First-principles data

PBE+D3(BJ) run on PtS3SeSn (P3m1, #156), -1.6% biaxial strain parallel to (0001) finished: perpendicular strain ε⊥ along the (0001) normal = 1.727 %
DFT (PBEsol) run on GaInO6Sc2 (P-3m1, #164), -1% biaxial strain parallel to (0001) finished: perpendicular strain ε⊥ along the (0001) normal = 0.634 %
r²SCAN+rVV10 run on Mo3Se2Te6W (P3m1, #156), +1.2% biaxial strain parallel to (0001) finished: perpendicular strain ε⊥ along the (0001) normal = -0.585 %
DFT (PBE) run on Al2GaInO6 (R3, #146), +1.6% biaxial strain parallel to (0001) finished: perpendicular strain ε⊥ along the (0001) normal = -0.983 %
DFT (PBEsol) run on Sn4S7Te (R3m), -1% biaxial strain in the (0001) plane finished: perpendicular strain ε⊥ along the (0001) normal = 0.478 %
DFT (PBE) run on Ge3N8Si3 (P-6, #174), +2% biaxial strain parallel to (0001) finished: perpendicular strain ε⊥ along the (0001) normal = -0.738 %
DFT (PBEsol) run on KAgBr2 (P-3m1), -0.75% biaxial strain in the (0001) plane finished: perpendicular strain ε⊥ along the (0001) normal = 0.643 %
r2SCAN meta-GGA run on Cd4S3Se2Zn (R3m, #160), +0.8% biaxial strain parallel to (0001) finished: perpendicular strain ε⊥ along the (0001) normal = -0.655 %
r2SCAN meta-GGA run on CInV2 (P6_3/mmc, #194), -1.5% biaxial strain parallel to (0001) finished: perpendicular strain ε⊥ along the (0001) normal = 1.012 %
DFT (PBEsol) run on ClHNa2 (R-3m, #166), +2% biaxial strain parallel to (0001) finished: perpendicular strain ε⊥ along the (0001) normal = -1.212 %
DFT (PBE) run on AgLa3S7Si (P6_3, #173), -1% biaxial strain parallel to (0001) finished: perpendicular strain ε⊥ along the (0001) normal = 0.861 %
r2SCAN meta-GGA run on Na2TaNbO6 (R3), +1% biaxial strain in the (0001) plane finished: perpendicular strain ε⊥ along the (0001) normal = -0.757 %